r2SCAN gives ilmenite lithium niobate an electronic permittivity of 4.15, an ionic permittivity of 17.4, a refractive index of 2.04, a birefringence of 0.386, a reflectance below the gap of 0.117 and an electronic polarisability of 6.81 Å³ per formula unit. As measured, LiNbO3 (R3c) has an electronic permittivity of 4.5 (single crystal, at 1060 nm, square of refractive index at 1.06 um), a refractive index of 2.3 (at 515 nm) and a size of the birefringence of 0.0898 (single crystal, at 650 nm).
HSE06+SOC gives negative charge carriers (e⁻) in F8I2Pb5 (space group R3m) a Seebeck coefficient at 900 K (doping 1e+18 per cm³) of -706 μV/K, a Seebeck coefficient at 900 K (doping 1e+19 per cm³) of -508 μV/K, a Seebeck coefficient at 900 K (doping 1e+20 per cm³) of -309 μV/K and a Seebeck coefficient at 900 K (doping 1e+21 per cm³) of -110 μV/K.
r2SCAN predicts that Nb 3d core electrons in Ge4Nb3Sc2 (space group Pnma) (reference: niobium, in space group 229) has a binding energy from the Fermi level of 202.93 eV, a binding energy shift of 0.63 eV, an initial state part of the shift of 0.65 eV and a screening part of the shift of -0.02 eV.
r2SCAN gives wolframite-type magnesium tungstate (space group P2/c) (evaluated at temperature T = 600 K) a cubic forces at classical thermal displacements percent of harmonic of 20, a four phonon percent of heat carrying phonons scattering of 9 and a tunnelling percent of conductivity of 15.
r²SCAN+U and HSE06 gives TmVO3 (space group Pnma) a strongest infrared line of 383 cm-1, a strongest infrared line's intensity of 667 km/mol, a total infrared intensity of 4794 km/mol and a highest polar longitudinal frequency of 750 cm-1.
r2SCAN gives ordered Ga0.5Al1.5O3 (space group P-1) a specific heat at 300 K of 0.673 J/(g K).
HSE06+SOC gives p-type conduction in F4Sr (space group C2/m) a Seebeck coefficient at 900 K (doping 1e+18 per cm³) of 869 μV/K, a Seebeck coefficient at 900 K (doping 1e+19 per cm³) of 670 μV/K, a Seebeck coefficient at 900 K (doping 1e+20 per cm³) of 472 μV/K and a Seebeck coefficient at 900 K (doping 1e+21 per cm³) of 274 μV/K.
r²SCAN+SOC predicts that negative charge carriers (e⁻) in double perovskite BiLaO6Sr2 has a Seebeck coefficient at 300 K (doping 1e+18 per cm³) of -439 μV/K, a Seebeck coefficient at 300 K (doping 1e+19 per cm³) of -248 μV/K, a Seebeck coefficient at 300 K (doping 1e+20 per cm³) of -110 μV/K and a Seebeck coefficient at 300 K (doping 1e+21 per cm³) of -47 μV/K.